Simulation summary

Within LC-ωPBE-D3(BJ)/SMD//B3LYP-D4, NH$_{2}$O⁻-mediated scission of the Si–Sb bond in SiH$_{2}$(OH)–SbH$_{2}$ in water (Si:Sb cluster model) (3 further explicit waters, etchant at 1 mol/L, associative path) (remark: this method missed its lab check; the change with temperature is unreliable) is found to have a log10 of the Eyring rate constant per bond (s⁻¹) at 80 °C and 1 M etchant of 7.1.
Within ωB97M-V/C-PCM//B3LYP-D4, the NH$_{3}$-aided aqueous reaction of water with the SiGe model cluster Ge(SiH$_{3}$)$_{3}$-SiH$_{3}$ that breaks the Ge–Si bond (3 further explicit waters, etchant at 1 mol/L, direct path with no adduct) (remark: this method missed its lab check; the change with temperature is unreliable; ωB97M-V's barriers for Ge and SiGe are far above those from measured etch rates) is found to have a log10 of the Eyring rate constant per bond (s⁻¹) at 80 °C and 1 M etchant of -16.7.
Within ωB97M-V/C-PCM//B3LYP-D4, the aqueous cleavage of the W-O bond of WO2(OH)-OWO2OH (a cluster model of WO3) by water (2 further explicit waters, in pure water, hydrolysis) (remark: this method missed its lab check; the change with temperature is unreliable; rough, as its top isn't a saddle; the metal has fewer neighbors than in many solids, so may react far more easily than its film; the metal may hold too few waters; ωB97M-V's barriers on metals are below measured ones; forms with a further bridge, which can be much lower, were left out) is found to have a log₁₀(k$_{TST}$/s⁻¹) per bond (pure H₂O, 80 °C) of 9.4 and a log₁₀(k$_{TST}$/s⁻¹) per bond (pure H₂O, 160 °C) of 10.0.
the aqueous cleavage of the Ge-Ge bond of GeH2(GeH3)-GeH3 (a cluster model of germanium) by water (no further explicit waters, etchant at 1 mol/L, direct path with no adduct) was studied in LC-ωPBE-D3(BJ)/SMD//B3LYP-D4 (remark: this method missed its lab check; the change with temperature is unreliable; ωB97M-V's barriers for Ge and SiGe are far above those from measured etch rates), where its log₁₀(k$_{TST}$/s⁻¹) per bond (pure H₂O, 80 °C) equals -20.1 and its log₁₀(k$_{TST}$/s⁻¹) per bond (pure H₂O, 160 °C) equals -14.7.
Within LC-ωPBE-D3(BJ)/SMD//B3LYP-D4, aqueous H$_{2}$O$_{2}$ oxidation, with HF participating, of the Ge–Si bond in a cluster mimicking SiGe (Ge(SiH$_{3}$)$_{2}$(OH)-SiH$_{3}$) (3 further explicit waters, etchant at 1 mol/L, its parts already together, multistep oxidation) (remark: this method missed its lab check; the change with temperature is unreliable; ωB97M-V's barriers for Ge and SiGe are far above those from measured etch rates) is found to have a log10 of the Eyring rate constant per bond (s⁻¹) at 80 °C and 1 M preassociated etchant of -5.9.
Within r2SCAN-D4/SMD//B3LYP-D4, the aqueous oxidation of the Si-H bond of Si(SiH3)(PH2)(OH)-H (a cluster model of silicon with phosphorus) by peracetic acid (3 further explicit waters, etchant at 1 mol/L, multistep oxidation) (remark: this method missed its lab check; the change with temperature is unreliable) is found to have a log10 of the Eyring rate constant per bond (s⁻¹) at 80 °C and 1 M etchant of 2.3.
Within ωB97M-V/C-PCM//B3LYP-D4, the aqueous cleavage of the Ge-Ge bond of GeH-Ge at a corner of a ten-atom cage cut from germanium and capped with H, as on a (111) face (a cluster model of germanium) by HF (3 further explicit waters, etchant at 1 mol/L, dissociative path) (remark: this method missed its lab check; the change with temperature is unreliable; ωB97M-V's barriers for Ge and SiGe are far above those from measured etch rates) is found to have a log10 of the Eyring rate constant per bond (s⁻¹) at 80 °C and 1 M etchant of -21.8.
the aqueous cleavage of the Si-H bond of Si-H at a corner of a ten-atom cage cut from silicon and capped with H, as on a (111) face (a cluster model of silicon) by acid hydrolysis with H3O⁺ (3 further explicit waters, etchant at 1 mol/L, direct path with no adduct) was studied in PBE0-D3(BJ)/SMD//B3LYP-D4 (remark: this method missed its lab check; the change with temperature is unreliable; probably too high, as the hydronium must stay beside the bond), where its log10 of the Eyring rate constant per bond (s⁻¹) at 80 °C and 1 M etchant equals -14.6 and its log10 of the Eyring rate constant per bond (s⁻¹) at 160 °C and 1 M etchant equals -11.3.